Formula & Space group & Theory & Average net Bader charge per Ni atom [e] & Average net Bader charge per Au atom [e] & Average net Bader charge per Se atom [e] \\
\hline
Au1 Ni4 Se8 & #216 & r²SCAN & 0.51 & 0.02 & -0.26 \\